Simulation summary

the reaction MoH2(Cp)* → MoH(Cp)* + H* on Mo(321) was studied in rev-vdW-DF2, where its breaking Mo-H bond distance at the TS equals 3.14 angstrom, its abs(ν_imag) at the TS, rigid slab equals 646 cm⁻¹, its q_ads(TS), net Bader charge equals -1.71 e and its ZPE correction to Ea,fwd equals -0.04 eV.

Within r2SCAN, a Si DB with three C nearest neighbours near the interface of SiO2/4H-SiC, polar faces (0.8 Å into the 4H-SiC from interface 1, the Si face, (0001), of 4H-SiC against SiO2, total charge -1, reaction: Si-H → bare Si + H in a nearby bond) (remark: one path at one site in one model; the same calculation in HSE06 missed its lab check) is found to have an energy of the final state relative to the neutral passivated site alone and an electron at the conduction edge of 4H-SiC of 3.72 eV.

Be on Al's site next to a vacancy of N in wurtzite AlN [P63mc] (charge -1, spin 1/2, about Cs symmetry, nucleus: N with 4 Al at 1.87 to 1.92 Å, 3.66 Å from the atom with the most spin, mean of 2 alike) was studied in r2SCAN on HSE06 geometries (remark: in a test radical the isotropic part was over 25% off the all-electron value), where its ¹⁴N isotropic hyperfine coupling constant equals 4.48 MHz and its nitrogen-14 anisotropic hyperfine parameter (A∥ − a)/2 equals 0.62 MHz.

Within LAK on r2SCAN geometries, BAs:Si (F-43m, [Si] = 2.3×10²¹ cm⁻³, 6.25% of the B sublattice) (periodically repeated neutral dopants, lattice constants fixed at the undoped r2SCAN values, no SOC) (remark: not checked against measurements; the Fermi level is uncertain) is found to have an EF − EC of 0.437 eV.

Within r2SCAN, an H on metal at an O vacancy holding two H (charge +2) in amorphous indium gallium zinc oxide with an atomic ratio of In:Ga:Zn = 10:1:1 (remark: such values missed their lab check, which had only other elements; a learned potential made the glass; some sites include a lasting rearrangement of the glass) is found to have a mean magnitude of the ²H quadrupolar coupling constant C_Q over 7 sites of 0.053 MHz, a ²H quadrupole coupling e²qQ/h (C_Q), smallest magnitude among 7 sites of 0.021 MHz, a ²H nuclear quadrupole coupling constant C_Q (absolute value, maximum over 7 sites) of 0.074 MHz and a 1σ variation over 7 sites in the unsigned ²H NMR quadrupolar coupling C_Q of 0.020 MHz.

a Wulff-shaped particle of α-PbO2-type (Pbcn) TiO2 (chemical potential of water -1.0 eV, referenced to the energy of a free H2O molecule at 0 K, from bulk and surface energies alone) was studied in LDA on r2SCAN+rVV10 geometries (remark: the same calculation in r2SCAN+rVV10 missed its lab check; probably wrong, as the bulk phases come out in the wrong order), where its equivalent sphere diameter above which it is more stable than the rutile (P42/mnm) phase (at that phase's density) equals 4.9 nm.

a shorted parallel-plate capacitor made of (0001)-oriented WZ Al0.67Sc0.33N and (111)-oriented, titanium-terminated TiN electrodes (8 cation planes thick, ordered alloy with zigzag chains of the rarer cation, rock-salt TiN strained to fit the film, abrupt single-domain model, with Sc in place of all the outermost cations at its top interface, polarized away from the top interface) was studied in RPBE on r2SCAN+rVV10 geometries (remark: the same calculation in HSE06 missed its lab check; the electrode is strained by up to 5.6%; carriers spilled into the film in r2SCAN+rVV10, so barriers and fields reflect a pinned band edge, not the interface), where its conduction-band offset from the electrode Fermi level (P away from the interface) equals -0.55 eV, its Φn (P pointing toward the interface) equals 1.73 eV, its hole Schottky barrier height with polarization pointing away from the interface equals 3.76 eV and its p-type Schottky barrier with polarisation pointing towards the interface equals 1.48 eV.

Within r2SCAN+rVV10, Zr(NEtMe)4 adsorbed on bare β-Si3N4(0001) (coverage 0.67 per nm², intact) (remark: partly dissociated, with a bond stretched by over 18%; the surface is metastable, as it has a lower form) is found to have a deformation energy of the substrate of 3.19 eV, an adsorbate distortion energy of 5.51 eV, an interaction energy (E_int) of the distorted fragments, adsorbate and surface of -17.01 eV and a ΔEc,nl on adsorption (nonlocal dispersion term) of -1.34 eV.

Within LAK on r2SCAN geometries, a Zn atom (bonded to 4 O; 2.60 Å from the defect) at interstitial H (charge -1; as a hydroxyl; nearest metals Zn at 2.4 Å, Zn at 2.5 Å, Zn at 2.6 Å, Zn at 2.6 Å and Ga at 3.2 Å) in Ga-Zn-O in the amorphous phase (Ga:Zn at. ratio 1:2) (remark: such values missed their lab check; a learned potential made the glass; metals trap two of the electrons, and in HSE06 such forms are almost never as stable as charge +1; includes a lasting rearrangement of the glass) is found to have an electric quadrupole interaction constant C_Q(⁶⁷Zn) of 39.4 MHz.

ZrO2 in the polar orthorhombic phase (space group Pca2_1, No. 29) with uncompensated V_O on 3.12% of O sites (biaxially strained (+2%) (001) film, Zr32O62 cell, single-domain reversal with the polar and non-polar spacer layers swapping roles) was studied in PBEsol (remark: not checked against measurements; an electronic state is unsure), where its E_reversed − E_initial (dopants fixed in place) equals 16.8 meV per formula unit and its c-axis spontaneous polarization, half the polarization change on switching equals 48.6 μC/cm2.

rhodium interstitial in amorphous MgSiO3 (q = +2 e, Fermi level in mid-gap, arithmetic mean over the global-minimum sites of the cells) was studied in DD-PBE0 on r2SCAN geometries (remark: not checked against measurements; a learned potential made the glass; the glass settled further in some cells), where its dissolution energy with respect to a free Rh atom equals -1.91 eV.

niobium nitride [Fm-3m, No. 225] (uniaxial tension along [111] superimposed on a constant hydrostatic pressure of 4 GPa, other stress components relaxed, stress and strain relative to the hydrostatic state) was studied in r2SCAN (remark: in r2SCAN the structure is unstable, or nearly so, even before it's strained), where its enthalpy change ΔH at a tensile strain of 15% equals 125.5 meV atom⁻¹, its enthalpy change ΔH at a tensile strain of 17.5% equals 168.8 meV atom⁻¹, its enthalpy change ΔH at a tensile strain of 20% equals 222.9 meV atom⁻¹, its enthalpy change ΔH at a tensile strain of 22.5% equals 288.5 meV atom⁻¹, its enthalpy change ΔH at a tensile strain of 25% equals 365.9 meV atom⁻¹ and its enthalpy change ΔH at a tensile strain of 27.5% equals 454.7 meV atom⁻¹.

Within r2SCAN+rVV10, the etch step (*Ge)(*Si)(*SiH)GeF + HF(g) + H2O(g) → (*Si)(*SiH)GeF2 + *GeH + H2O(g) (HF breaking the Ge-Ge back bond, with H2O as the proton's relay) on Si0.5Ge0.5(100)-(2×1), with one H on each dimer atom (at the Ge that starts bonded to F at 1.77, Si at 2.40, Si at 2.47 and Ge at 2.44 Å, whose 2.44 Å bond breaks, 1.22 nm² cell) (remark: one random arrangement of the alloy) is found to have a product Ge-F bond length (new bond) of 1.75 angstrom and a product Ge-H bond length (new bond) of 1.54 angstrom.

Within B3LYP-D4/C-PCM, H2PO4⁻-assisted hydrolysis of the Si–N bond in Si(NH2)3-N(SiH3)2 (a silicon nitride cluster model) in aqueous solution (extra explicit waters: 3, etchant: 1 M, mechanism: associative) (remark: this method missed its lab check; another of the molecules may react from a side branch more easily; a lower path may exist; ωB97M-V's Si-N barriers are far below those from measured etch rates) is found to have an increase in Gibbs energy at 25 °C across the pair of points setting the barrier in ωB97M-V of 40.8 kJ mol⁻¹.

An In atom (bonded to 5 O; to 6 O without the defect; 2.48 Å from the defect) at an O vacancy with one H 2.9 Å away (charge -1; as H on metal; the missing O was bonded to 2 In, 1 Ga and 1 Zn; the metals nearest to the vacant site are In at 1.4 Å, Ga at 1.7 Å, In at 2.5 Å, Zn at 2.5 Å and In at 3.6 Å) in amorphous indium gallium zinc oxide with an atomic ratio of In:Ga:Zn = 3:1:1 was studied in r2SCAN (remark: not checked against measurements; a learned potential made the glass; metals trap two of the electrons, and in HSE06 such forms are almost never as stable as charge +1; without the cell's charged background, about 0.2 eV higher per unit of positive charge; with the core hole its sign may differ), where its initial-state chemical shift of the In 1s binding energy from its mean in the defect-free film equals 0.13 eV and its defect-induced initial-state shift in the In 1s binding energy of the same atom equals 0.46 eV.

The reaction Hf* + F* + H2(g) → HfH* + HF(g) at a top Hf atom (originally bonded to 6 F) on HfF4(-111) (1.78 nm² cell) was studied in HSE06-D3(BJ)//r2SCAN+rVV10 (remark: not checked against measurements), where its ΔE_uptake of the ligand equals 1.84 eV.

The ligand transfer Cl* + H(Me2amd) → Me2amd* + HCl (Me2amd = N,N'-dimethylacetamidinate), which hands Me2amd to a top Hf atom (originally bonded to 4 O and 3 Cl) on chlorinated m-HfO2(-111) with 9.2 Cl/nm² (A = 1.31 nm² per surface cell) was studied in rev-vdW-DF2//r2SCAN+rVV10 (remark: not checked against measurements; includes the strain of a crowded layer), where its adsorption energy of the unreacted molecule (negative = exothermic) equals -0.43 eV and its net reaction energy including product desorption, relative to the separated reactants, for the lowest-energy surface form found equals 0.98 eV.

Within transition-state theory on ωB97M-V//r2SCAN+rVV10, the reaction NH3(g) + CH3* → NH2* + CH4(g) (exchange with a surface group; the molecule's H atom bonds to the surface group's C atom, and the rest of the molecule stays on the surface) at a surface Ga atom on otherwise clean GaN(10-10), with one In atom in the nearest like top site that isn't bonded to the site (a neighbouring N bears H, 1.32 nm² cell) (remark: not checked against measurements; a higher saddle may lie on the way; the barrier may be largely the molecule's release from another site; the saddle may be that of another motion) is found to have a decadic logarithm of the rate per available site in 1/s, from the gas phase over the barrier, at 1 Torr and 700 °C of 3.4, a decadic logarithm of the rate per available site in 1/s, from the gas phase over the barrier, at 1 Torr and 900 °C of 3.4, a decadic logarithm of the rate per available site in 1/s, from the gas phase over the barrier, at 1 Torr and 1100 °C of 3.5, a log10 k_ads→TS (k in s⁻¹) at 700 °C of 7.0, a log10 k_ads→TS (k in s⁻¹) at 900 °C of 8.3 and a log10 k_ads→TS (k in s⁻¹) at 1100 °C of 9.2.

the aqueous cleavage of the Si-N bond of SiCl(OH)2-NHSiH3 (a cluster model of nitride with leftover Cl) by H2F3⁻ (extra explicit waters: 3, etchant: 1 M, mechanism: associative) was studied in ωB97M-V/SMD//B3LYP-D4 (remark: this method missed its lab check; ωB97M-V's Si-N barriers are far below those from measured etch rates), where its Gibbs energy of activation at 25 °C taken as the largest increase from the reactants or any preceding minimum equals 33.5 kJ mol⁻¹, its log10 of the reaction rate per bond in 1/s from the Eyring equation at 25 °C with 1 M etchant equals 6.9 and its decimal logarithm of the second-order Eyring rate coefficient per bond in dm³ mol⁻¹ s⁻¹ at 25 °C and infinite dilution equals 6.9.

Within transition-state theory on RPBE with r2SCAN+rVV10's prefactor, Ag/Pt(111) (single adatom, 3% biaxial compression) (remark: not checked against measurements; only a scale, as the barrier is under 3 kT) is found to have a per-path rate constant for hopping in the lowest-barrier direction at 100 °C of 1.2e+11 s⁻¹, a per-path rate constant for hopping in the lowest-barrier direction at 250 °C of 2.5e+11 s⁻¹ and a per-path rate constant for hopping in the lowest-barrier direction at 400 °C of 3.6e+11 s⁻¹.

The point defect Nb_In in indium antimonide was studied in r2SCAN+rVV10 (remark: the spin is unsure), where its number of unpaired spins in charge state 0 equals 2 and its local magnetic moment on the Nb atom in charge state 0, within its PAW sphere equals 1.38 μ_B.

A Cl atom (in Cl2H2O2V; bonded to V; accepting an H bond from O) of the adsorbed product of the step O-VOCl2* + H2O → O-VCl2(OH)2* (earlier: VOCl3 binds at O-H and loses Cl as HCl) on α-cristobalite SiO2(101) with 4.9 single silanols per nm² (coverage 0.61 per nm²) was studied in PBEsol ΔSCF on r2SCAN+rVV10 geometries (remark: its lab check passed, but had no case like this; the product may have lower forms), where its BE(Cl 2p3/2) relative to E_vac of the surface prior to adsorption (single-line experimental calibration) equals 204.18 eV.

I loss from MoI4* to form MoI3* and I* on the Si-terminated (112) facet of tetragonal-phase MoSi2 already carrying 16.9 Si adatoms per nm² (lateral cell area: 1.24 nm²) was studied in optB88-vdW//rev-vdW-DF2 (remark: the same calculation in rev-vdW-DF2 missed its lab check on clean surfaces' barriers; the layer has a lower arrangement that the search missed; the surface itself rearranges; counts from the reactant's rearranged layer), where its Ea,app (from the gas-phase reactant) equals -3.27 eV.

Ge_Sb at the Sb core of the 90° Shockley partial dislocation in gallium antimonide [F-43m, No. 216] (Burgers vector 1/6⟨112⟩, line along ⟨110⟩, glide plane (111), core structure: glide set, with the double-period reconstruction, one defect per 17.3 Å of line) was studied in HSE06 on r2SCAN geometries (remark: the same calculation in r2SCAN missed its lab check in Si; includes the potential of a charged line, which depends on the cell; an electronic state is unsure), where its dislocation binding energy for a Fermi level 0.1 eV above the valence band maximum, positive if attractive equals 0.47 eV and its dislocation binding energy for a Fermi level 0.58 eV above the valence band maximum, positive if attractive equals 0.47 eV.